Calculated properties

## monoclinic Al₇BN₈ (Cm, No. 8), Pt(Al) defect, an ordered alloy, on the 4b site with 4 N neighbours at a mean 1.90 Å
DD-RSH-CAM results
minimum Pt–N interatomic distance in charge state +3: 2.03 Å
magnitude of the Pt displacement from its lattice site for defect charge +3: 0.34 Å
minimum Pt–N interatomic distance in charge state +2: 1.99 Å
magnitude of the Pt displacement from its lattice site for defect charge +2: 0.49 Å
minimum Pt–N interatomic distance in charge state +1: 2.06 Å
magnitude of the Pt displacement from its lattice site for defect charge +1: 0.48 Å